fluorine adatom layer on the silicon-terminated NiSi₂(111) surface, 1.15 nm² cell by rev-vdW-DF2 → work function at a coverage of 7.8 per nm² 6.82 eV, q_Bader per adsorbate (average, 7.8 nm⁻²) -0.84 e
pseudomorphic Ti on Au(111), 2 monolayers by r²SCAN+rVV10 → electron work function 4.12 eV, shortest bond from the contact layer to a substrate Au atom 2.78 Å, magnitude of the topmost atomic layer's Hirshfeld magnetic moment per atom (spin only) 1.35 μ_B, first moment of the top layer's d-projected DOS relative to E_F 1.26 eV
coherently strained Zn on Ta(110), 2 monolayers by r²SCAN+rVV10 → electron work function 4.67 eV, shortest bond from the contact layer to a substrate Ta atom 2.73 Å, q_Bader per atom (first layer) -0.23 e, magnitude of the topmost atomic layer's Hirshfeld magnetic moment per atom (spin only) 0.00 μ_B
molybdenum (110) surface, bare before adsorption, with 1.2 × 10¹⁴ N atoms/cm² adsorbed, 0.84 nm² cell by rev-vdW-DF2//r²SCAN+rVV10 (remark: r2SCAN+rVV10 missed its lab check on level shifts) → WF 4.89 eV, ΔΦ relative to the unmodified surface 0.12 eV